Computed values

Crystal; Case; Method; Remark; Result
clean β-Ga2O3(010); reaction Ga* + CH3COOH(g) → Ga(CH3COO)* + H* (on O) at a top Ga atom (originally bonded to 3 O), 1.37 nm^2 surface supercell; RPBE//r2SCAN+rVV10; "not checked against measurements; the surface is metastable, as it has a lower form"; ΔE_uptake of the ligand -2.29 eV
(110) boundary between ferroelectric domains with polarizations 180° apart in tetragonal PbTiO3; +1% biaxial strain, ⊥ Ps; r2SCAN+rVV10; not checked against measurements; "domain wall formation energy per unit area 155.3 mJ/m²; DW migration barrier (whole wall, one step) 49.2 mJ/m²; field for barrierless sideways motion of the domain wall as a whole at T = 0 K 2.0 MV/cm; polarization jump across the domain wall 177.4 μC cm⁻²; expansion perpendicular to the domain wall 0 pm; largest Bloch-like polar displacement in the wall 0.150 Å"